## KNd2AlO5 [I4/mcm], temperature: 300
Boltzmann equation in PET-OMat, on a structure that the potential relaxed and DFT didn't results
mean lattice thermal conductivity at 300 K by the Boltzmann equation in a learned potential: 2.69 W/(m K)
lattice thermal conductivity in its best direction at 300 K by the Boltzmann equation in a learned potential: 3.19 W/(m K)
lattice thermal conductivity in its worst direction at 300 K by the Boltzmann equation in a learned potential: 2.45 W/(m K)
ratio of the best direction's lattice thermal conductivity to the worst's at 300 K by the Boltzmann equation in a learned potential: 1.30
mean lattice thermal conductivity with one isotope of each element at 300 K by the Boltzmann equation in a learned potential: 2.71 W/(m K)
mean width of the phonons, as a share of their frequency, at 300 K by the Boltzmann equation in a learned potential: 2.89 %

## PtSiS [P213], temperature: 300
Boltzmann equation in PET-MAD, on a structure that the potential relaxed and DFT didn't results
mean lattice thermal conductivity at 300 K by the Boltzmann equation in a learned potential: 41.72 W/(m K)
lattice thermal conductivity in its best direction at 300 K by the Boltzmann equation in a learned potential: 41.72 W/(m K)
lattice thermal conductivity in its worst direction at 300 K by the Boltzmann equation in a learned potential: 41.72 W/(m K)
ratio of the best direction's lattice thermal conductivity to the worst's at 300 K by the Boltzmann equation in a learned potential: 1.00
mean lattice thermal conductivity with one isotope of each element at 300 K by the Boltzmann equation in a learned potential: 42.88 W/(m K)
mean width of the phonons, as a share of their frequency, at 300 K by the Boltzmann equation in a learned potential: 0.25 %